WC predicts that the (110) surface of TaMo2 (space group P4/mmm) (6.7 Å film) has a calculated band gap of 0.00 eV. r2SCAN gives Va_O^0 (4-fold site) in BaMg2As2O8 (space group R-3) (supercell size: 52 atoms, reference: pure elements) a defect formation energy of 2.41 eV. PBEsol gives LiAuH2 (space group R-3m) a lowest optical phonon at the zone centre (negative if imaginary) of 238.7 cm⁻¹. HISS gives a (010)-oriented surface of RhAsS (space group Pca21) (17.3 Å thick layer) an ionization potential of 5.57 eV. BEEF-vdW predicts that Mg_Bi (12-fold site) in In5Sn2Bi5 (space group C2/m) (substituted fraction x = 1/15) (remark: doubtful: it includes the strain energy of another functional's geometry) has a substitution energy of -0.03 eV. HSE06 predicts that a (11-20)-oriented surface of SrInAlGe2 (space group P3m1) (4.4 Å thick layer) has an electron affinity of 3.40 eV. r2SCAN gives Va_Zn^0 (site 1 of 5) in RhZn15 (space group P312) (48-atom host supercell) a mean outward shift of the defect site's first shell of neighbours of -0.049 Å and a largest shift of a host atom of 0.060 Å. rVV10 gives Se_i^0 in gallium sesquiselenide (Ga2Se3) (space group C2/m) (in the gallium-rich limit, using a cell of 30 atoms) a defect formation energy of 1.58 eV. AM05 gives the (101) surface of LaAuO (space group P4/nmm) (10.6 Å film) an electron affinity of 3.11 eV. LDA gives ordered V2Ge0.5Si0.5N (space group P-6m2) (remark: doubtful: it includes the strain energy of another functional's geometry) an energy of formation of -1.03 eV per atom. r2SCAN predicts that ZrSn3O8 (space group Immm) has a hole mass (harmonic mean over directions) of 1.611 m_e and an energy of mixing from SnO2 and ZrO2 in the P42/mnm structure of 20.80 meV/atom. r2SCAN gives In substituting for Sn in MgMnSn (space group P4/nmm) (1 in 8) a lattice constant a of 4.305 Å, a lattice constant c of 6.872 Å, a mean distance from the doped site to its 9 nearest neighbours of 2.919 Å and a change in volume per atom of 0.161 %. r2SCAN+rVV10 predicts that a (100)-oriented surface of Na2AgAsS4 (space group I-4) (10.5 Å thick layer) has an ionization potential of 5.82 eV. HSE06 predicts that a (0001)-oriented surface of Ca3Sn (space group P63/m) (11.0 Å thick layer) has a work function of 3.12 eV. PET-OMAD-S (machine-learned potential) predicts that MgHfSn2 (space group R-3m) (remark: without LO-TO splitting) has a top optical phonon of 252 cm⁻¹. r2SCAN gives AgInSn (space group P2/m) an energy of formation of 0.05 eV per atom.